Calculated properties

We ran r2SCAN on GeHfSn4N8 (No. 6) (remark: doubtful: it includes the strain energy of another functional's geometry) and found that its enthalpy of mixing ΔH_mix from the Pm end members GeSn5N8 and GeHf5N8 is 14.89 meV atom⁻¹.